Formula	Space group	Case	Theory	Result
Fe₅Ga₃	Cmmm	-	rMS-RPBEl	calculated band gap 0.00 eV
Na₂MnSnTe₄	P-4	-	DFT-HSE06	largest spin moment on one atom 4.392 μB; median energy of the optical transitions 4.215 eV
LiCa₂AlSe₄	I-4	-	DFT-HSE06	elastic constant C13 31.13 GPa; elastic constant C33 32.17 GPa; elastic constant C44 16.08 GPa; Poisson's ratio (Hill average) 0.376; longitudinal speed of sound in a polycrystal 3.864 km/s; transverse speed of sound in a polycrystal 1.725 km/s
FeNi5	Pmmm	+1.12% shear strain between [001] and [010]	DFT-PBEsol	magnetic moment 0.95 μB per atom